1. YWO4 [Cmmm], -1% biaxial strain in the (001) plane: DFT (r2SCAN) maximum first-shell O–neighbour separation r_max 2.379 angstrom, out-of-plane strain ε_⊥ for the (001) orientation 0.788 %
2. rhombohedral InScAl3N5 [R3m, no. 160], -2.4% uniaxial strain along [0001]: HSE12 computed smallest valence-to-conduction band gap at the same k-point 3.350 eV, E_strained − E_unstrained 7.690 meV atom⁻¹, stress along the uniaxial loading direction (positive for tension) -8.397 GPa
3. orthorhombic Y2RuNiZn [Imm2, no. 44], -2% biaxial strain in the (001) plane: DFT (PBEsol) lowest optical phonon frequency at Γ (imaginary shown as negative) 101.8 1/cm
4. orthorhombic Sr2Ag2AsPO8 [Amm2, no. 38]: hybrid DFT (HSE06) computed electronic band gap 3.37 eV
5. Pt2Pd3Li [P4/mmm]: DFT (PBEsol) D(E) averaged from about 0.4 eV below to about 0.4 eV above E_F 1.181 states/eV per atom, maximum zone-centre vibrational frequency of the computational cell 439.5 1/cm
6. ZrVSi2O7 [C2]: CHGNet 0.3.0 (machine-learned potential) compression modulus 124 GPa
7. NbSi2 [Cmcm]: SG4 lowest optical phonon frequency at Γ (imaginary shown as negative) 115.8 1/cm
8. orthorhombic Bi2SiO5 [Cmc2_1, no. 36]: hybrid DFT (HSE06) computed smallest valence-to-conduction band gap at the same k-point 4.060 eV
9. orthorhombic SnO2 [Pbca, no. 61], +1% biaxial strain in the (001) plane: DFT (r2SCAN) lowest optical phonon frequency at Γ (imaginary shown as negative) 68.77 1/cm
10. tetragonal YZnSn2 [P4/nmm, no. 129], +1% biaxial strain in the (001) plane: DFT (PBEsol) D(E) averaged from about 0.2 eV below to about 0.2 eV above E_F 0.421 states/eV per atom, E_strained − E_unstrained 1.810 meV atom⁻¹, average in-plane stress (tensile positive) 1.317 GPa
11. CrVO4-type GaPO4 [Cmcm]: DFT (PBEsol) formation energy per atom -2.15 eV per atom [observed: GaPO4 (trigonal, P3121): formation enthalpy -1413 kJ/mol]
12. rhombohedral CaAl2As2 [R-3m, no. 166]: rSCAN (remark: doubtful: it includes the strain energy of another functional's geometry) formation energy per atom -0.83 eV per atom